Compound, Case, Theory, Remark, Cartesian force constant between the bond's two atoms (along the bond) [eV/Å²], Share of the named motion in the band [%]
amorphous SiO₂ with 4.1 OH/nm², "band of the Si-O stretch of OH bonded to Si (mixed with the motion of the slab's own bonds; the higher in wavenumber of 2 such; 2 modes per cell) at the reacting site after the step O-H* + SiMe3(NMe2) → O-SiMe2(NMe2)* + CH4, cell area 1.5 nm²", r²SCAN+rVV10, "one small patch, and a learned potential made the glass; noisy force constants; the product may have lower forms", 29.8, 68